Simulation summary

Crystal, Case, Functional, Remark, Result
reaction SiH2Cl2* → SiHCl2* + H* on Si-terminated IrSi(011) (axes b < a < c) precovered with 2.5 CH2CHCH2 per nm², 1.57 nm² surface supercell, RPBE//rev-vdW-DF2, -, "reverse activation barrier from the separately adsorbed products 2.00 eV; energy of the transition state relative to the gas-phase reactant 1.61 eV; energy of the transition state less that on the clean surface, both relative to the gas 1.24 eV"
the reaction CH3CH2I* → C2H5* + I* on Ru(0001) precovered with 4.9 I per nm², 1.02 nm² cell, RPBE//rev-vdW-DF2, further bonds break past the saddle, "reverse activation barrier from the separately adsorbed products 0.70 eV; energy of the transition state less that on the clean surface, both relative to the gas 1.31 eV"
the reaction N2O* → NO* + N* on Mo(110) precovered with 2.3 (EtCp) per nm², 1.75 nm² cell, RPBE//rev-vdW-DF2, -, reverse activation barrier from the separately adsorbed products 2.31 eV; energy of the transition state relative to the gas-phase reactant -1.16 eV